First-principles data

1. zinc blende SiGe, vanadium interstitial, an ordered alloy, charge +1, spin 2, about Td symmetry, nucleus: Si with 4 Ge at 2.40 Å, 9.91 Å from the atom with the most spin, mean of 12 alike: HSE (remark: the ground state is unsure; a mean over unlike nuclei or directions; the isotropic part lacks core polarization) isotropic ²⁹Si hyperfine coupling a -0.45 MHz, axial ²⁹Si hyperfine coupling b (A∥ = a + 2b) -0.03 MHz
2. amorphous In-Zn oxide (In:Zn = 1:5), Zn atom (bonded to 4 O; 3.27 Å from the defect) at an O vacancy (charge 0; the missing O was bonded to 4 Zn; nearest metals Zn at 1.7 Å, Zn at 1.8 Å, Zn at 1.9 Å, Zn at 2.1 Å and Zn at 3.2 Å): r²SCAN (remark: such values missed their lab check; a learned potential made the glass; it may ionize in a larger cell) quadrupole coupling C_Q of ⁶⁷Zn 29.7 MHz, field-gradient asymmetry η 0.58
3. a bilayer of HfSSe (Se-Hf-S from the bottom) on ZrS2 in AbC BaC stacking, sites lettered from the bottom, anions in capitals, strained to a common lattice: rev-vdW-DF2 with spin-orbit coupling (remark: not checked against measurements) valence band maximum relative to the vacuum above (at Γ) -5.764 eV, share of the valence band maximum on layer 1 from the bottom 0.00 %, share of the valence band maximum on layer 2 from the bottom 100 %, conduction band minimum relative to the vacuum above (at M) -5.521 eV, share of the conduction band minimum on layer 1 from the bottom 98 %, share of the conduction band minimum on layer 2 from the bottom 2 %
4. amorphous Ga2O3, Ga atom (bonded to 5 O; 3.84 Å from the defect) at interstitial H (charge -1; as H on metal; nearest metals Ga at 1.6 Å, Ga at 2.5 Å, Ga at 3.0 Å, Ga at 3.2 Å and Ga at 3.3 Å): r²SCAN (remark: not checked against measurements; a learned potential made the glass; usually not the lowest form at this charge; includes a lasting rearrangement of the glass; without the cell's charged background, about 0.2 eV higher per unit of positive charge; with the core hole its sign may differ) initial-state Ga 1s binding-energy shift (relative to its element's mean in the defect-free film) -0.29 eV, initial-state Ga 1s binding-energy shift (relative to the same atom without the defect) -0.09 eV